| Compound | System | Method | Remark | Vertical IP [eV] | AIE [eV] | Adiabatic electron affinity (AEA) [eV] | VDE (anion) [eV] |
|---|---|---|---|---|---|---|---|
| gaseous Se(OEt)2 | name: diethoxoselenium | r²SCAN-D4//ωB97X-D3(BJ) | not checked against measurements | 8.25 | 7.80 | 1.03 | 2.49 |